First-principles data

vacant O site in low-density amorphous InGaZnO4 (mass density 4.75 g/cm³), model 4 (168 atoms/cell), Fermi level at EC, reservoir ½O2 | DD-PBE0 (remark: a learned potential made the glass; not checked against measurements) | minimum formation energy among the sites for charge +2 3.97 eV
a-SiO2 with an OH site density of 4.1 sites/nm², reaction O-[C3H9Si]* + MoO2Cl2 → O-MoO2Cl* + [C3H9Si]Cl at a full inhibitor layer of (diethylamino)trimethylsilane (bound by SiMe3(NEt2) + H* → SiC3H9* + C4H11N; 2.8 per nm²), less one molecule per cell,, 1.45 nm² supercell, gas pressure 10 Pa | transition-state theory on optB88-vdW//r2SCAN+rVV10 (remark: not checked against measurements; one patch of a glass that a learned potential made; the slab has a lower form; with estimated vibrations) | log10 of the forward rate constant from the adsorbed state (s⁻¹) at 400 °C 1.5